DFT results

| Crystal | Case | Theory | Remark | Core-level Zn 2p3/2 binding energy (from the vacuum level of the adsorbate-free surface, calibrated to one measured line) [eV] |
|---|---|---|---|---|
| hydroxylated (0001) slab of wurtzite ZnO (bridging OH: 5.6 nm⁻²) | surface Zn atom (bonded to 3 O, and to O of the adsorbate; 1.3 Å below the adsorbate-free surface's top heavy atom) beside adsorbed atomic O, at a coverage of 0.92/nm² | HSE06 ΔSCF on r2SCAN+rVV10 geometries | the slab has an unscreened polarization field; the slab's own field lowers the top's lines by roughly 0.2 eV against the substrate's; its calibration, in a metal, may not carry over; a bond of the surface opens | 1024.56 |